Computed values

compound & space group & system & method & remark & result \\
\hline
m-zirconium dioxide & - & arsenic-on-zirconium substitution, charge 0, spin 1/2, about C1 symmetry, nucleus: As with 4 O at 1.78 to 2.15 Å, part of the defect and with the most spin & DD-PBE0 on HSE06 geometries & this charge is never the stable one & quadrupole coupling eQVzz/h of ⁷⁵As -80.8 MHz; net spin on the atom (in its Voronoi cell) 0.346 electrons \\
quartz (silicon dioxide) & P3$_{2}$21 & defect pair of an arsenic-on-silicon substitution and a phosphorus-on-silicon substitution, charge -1, spin 1/2, about C1 symmetry, nucleus: As with 3 O at 1.82 to 2.07 Å, part of the defect and with the most spin & r2SCAN on HSE06 geometries & this charge is never the stable one & quadrupole coupling eQVzz/h of ⁷⁵As -255 MHz; net spin on the atom (in its Voronoi cell) 0.671 electrons \\
zinc-blende gallium(III) arsenide & F-43m & chlorine-on-arsenic substitution, charge +1, spin 1/2, about C3v symmetry, nucleus: As with 4 Ga at 2.44 to 2.45 Å, 10.19 Å from the atom with the most spin, mean of 3 alike & HSE & this charge is never the stable one & quadrupole coupling eQVzz/h of ⁷⁵As -4.04 MHz; field-gradient asymmetry η 0.34; net spin on the atom (in its Voronoi cell) 0.002 electrons \\
β-silicon nitride & - & arsenic-on-silicon substitution, charge 0, spin 1/2, about Cs symmetry, nucleus: As with 4 N at 1.84 to 1.93 Å, part of the defect and with the most spin & HSE & this charge is never the stable one & quadrupole coupling eQVzz/h of ⁷⁵As -52.9 MHz; field-gradient asymmetry η 0.28; net spin on the atom (in its Voronoi cell) 0.300 electrons; net s spin on the atom (in its PAW sphere) 0.198 electrons; net p spin on the atom (in its PAW sphere) 0.039 electrons; net d spin on the atom (in its PAW sphere) 0.012 electrons \\
monoclinic HfO2 & P21/c & As on O's site, charge 0, spin 1/2, on the O site with 3 Hf at a mean 2.08 Å, about C1 symmetry, nucleus: As with 4 Hf at 2.46 to 2.79 Å and 3 O at 2.59 to 2.79 Å, part of the defect and with the most spin & HSE & this charge is never the stable one & quadrupole coupling eQVzz/h of ⁷⁵As 272 MHz; field-gradient asymmetry η 0.47; net spin on the atom (in its Voronoi cell) 0.573 electrons; net s spin on the atom (in its PAW sphere) 0.007 electrons; net p spin on the atom (in its PAW sphere) 0.333 electrons; net d spin on the atom (in its PAW sphere) 0.004 electrons \\
4H-silicon carbide & - & defect pair of an arsenic-on-silicon substitution and interstitial oxygen, 4H polytype, charge 0, spin 1/2, on the quasi-cubic site of Si, about C1 symmetry, nucleus: As with 4 C at 1.89 to 1.92 Å, part of the defect, 3.66 Å from the atom with the most spin & HSE & this charge is never the stable one; probably depends on the cell's size & quadrupole coupling eQVzz/h of ⁷⁵As -27.6 MHz; field-gradient asymmetry η 0.56; net spin on the atom (in its Voronoi cell) 0.007 electrons; net s spin on the atom (in its PAW sphere) 0.004 electrons; net p spin on the atom (in its PAW sphere) 0.001 electrons; net d spin on the atom (in its PAW sphere) 0.001 electrons \\